DFT results

Calculations on La on BAs(001) with r²SCAN yield an interfacial energy of -2.41 J/m^2.
Calculations on AlAs(110) covered by Cd with r²SCAN yield an interfacial energy of 0.789 J/m^2.
Calculations on NiSi on AlGaSb2(001) with r²SCAN yield an interfacial energy of 1.21 J/m^2.
With r²SCAN, we obtain for CdZnTe2(001) covered by Ho an interfacial energy of -2.11 J/m^2.
Calculations on AlP(001) covered by Re with r²SCAN yield an interfacial energy of 1.41 J/m^2.
Calculations on InP(110) covered by W with r²SCAN yield an interfacial energy of 1.81 J/m^2.
With r²SCAN, we obtain for AlAs(110) covered by ErAs an interfacial energy of 0.580 J/m^2.
Calculations on YSi on Ge(111) with r²SCAN yield an interfacial energy of 0.239 J/m^2.
With r²SCAN, we obtain for Zn on InGaAs2(110) an interfacial energy of 0.644 J/m^2.
Calculations on Si(100) covered by Ni2Si with r²SCAN yield an interfacial energy of 1.13 J/m^2.
With r²SCAN, we obtain for SiGe(110) covered by Pd an interfacial energy of -3.29 J/m^2.
With r²SCAN, we obtain for CdS(0001) covered by TiGe2 an interfacial energy of 0.234 J/m^2.
With r²SCAN, we obtain for YSi on InGaP2(001) an interfacial energy of -1.41 J/m^2.
With r²SCAN, we obtain for CdZnTe2(110) covered by Cr an interfacial energy of 1.93 J/m^2.
Calculations on Si(110) covered by Gd3Si5, with segregated In with r²SCAN yield an interfacial energy of 1.08 J/m^2.
With r²SCAN, we obtain for AlGaAs2(110) covered by Ag an interfacial energy of 0.932 J/m^2.